1. TaRu in P4/mmm, No. 123, -0.5% (100) biaxial strain: PBEsol density of states within about 0.2 eV of the Fermi level 0.996 states/eV per atom, mean Fermi velocity 4.901 10⁵ m/s, energy relative to the unstrained cell 1.009 meV/atom, mean in-plane stress, positive in tension -1.794 GPa
2. InAl5N6 in P3m1, No. 156, -1% (0001) biaxial strain: HSE06@PBE calculated smallest direct gap 2.532 eV
3. ReSTe in Cm, No. 8: rVV10 density of states within about 0.4 eV of the Fermi level 0.402 states/eV per atom
4. Ag4Ni4Bi in I4/mmm, No. 139: HSE12s magnetic moment 0.5 μB per atom
5. ScSi2 in Cmcm, No. 63: vdW-DF2 density of states within about 0.2 eV of the Fermi level 0.399 states/eV per atom
6. Cd3HgTe4 in Fmm2, No. 42: HSE06 electron effective mass 0.07 electron masses
7. TaFeAs in P-62m, No. 189: HSE06 (remark: doubtful: it relaxed to a cell whose proportions differ from the given one's by over 8%) magnetic moment 0.9 μB per atom
8. Hf4TaN4 in I4/m: HISS lowest optical phonon at the zone centre (negative if imaginary) 128.6 cm⁻¹
9. MoCuCo in P21/m, on the lattice of MoIrCo: r2SCAN density of states within about 0.2 eV of the Fermi level 0.604 states/eV per atom
10. MgCoNi3O8 in R-3m, No. 166, -3% (11-20) biaxial strain: r²SCAN+rVV10 volume 9 Å³ per atom
11. PI5 in P4/nmm, No. 129, pressure: 8 GPa: r²SCAN+D4 (remark: doubtful) density of states within about 0.4 eV of the Fermi level 0.489 states/eV per atom
12. Pd5Cu4 in I4/mmm, +2% biaxial strain in the (100) plane, other dimensions held: PET-MAD-S 1.6 (machine-learned potential) energy relative to the unstrained cell 10.89 meV/atom, mean in-plane stress, positive in tension 6.111 GPa
13. NiTa2Cl12 in P-1, -3.6% uniaxial strain along [100]: HSE06 largest spin moment on one atom 1.695 μB
14. Fe5Ni6Al in Immm, No. 71: EAM (force field) shear modulus (Hill average) 46.31 GPa, Young's modulus (Hill average) 122.9 GPa, Poisson's ratio (Hill average) 0.327, longitudinal speed of sound in a polycrystal 4.801 km/s, transverse speed of sound in a polycrystal 2.434 km/s, elastic Debye temperature 358.3 K
15. B2AsSb in R3m: r2SCAN lattice constant a 3.556 Å, lattice constant c 34.84 Å, density 5.700 g/cm³, mean distance to the nearest neighbour 2.130 Å
16. Mo5Pd in P4/mmm, No. 123: WC calculated band gap 0.0 eV
17. C2H8ClN5O in P-1, No. 2, pressure: 6 GPa: HSE06+D3 calculated band gap 5.5 eV
18. TiNiAl4 in I2_12_12_1, No. 24: r2SCAN calculated band gap 0.0 eV
19. In4GaScN6 in Pmm2, No. 25: PBEsol volume 15 Å³ per atom
20. ε-FeSi in P213, -4.5% biaxial strain in the (110) plane: PBEsol volume 10 Å³ per atom
21. Ag2Sn5 in C2/m, No. 12: PET-OMat-S (machine-learned potential) (remark: doubtful) volume 25 Å³ per atom
22. Be6CdHgSe8 in F-43m, No. 216: PBEsol static dielectric constant 10
23. TiPd6Bi in P4/mmm, No. 123: PET-MAD-S 1.6 (machine-learned potential) formation energy -0.5 eV per atom
24. Hf2SSe3 in P3m1, No. 156, -1% (0001) biaxial strain: PET-OMat-S+D3(BJ) (machine-learned potential) volume 23 Å³ per atom